{"compound": "Ta(CH₂)* ⟶ Ta* + CH₂* dissociation on the Si-terminated (101̄2) facet of TaSi₂", "method": "harmonic transition-state theory on r2SCAN+rVV10//rev-vdW-DF2", "remark": "the same calculation in rev-vdW-DF2 missed its lab check on barriers; the barrier may be too low, as DFT didn't follow the whole path", "log10 of the forward rate constant in s⁻¹ at 200 °C": 0.8, "log10 of the forward rate constant in s⁻¹ at 300 °C": 2.9, "log10 of the forward rate constant in s⁻¹ at 400 °C": 4.4}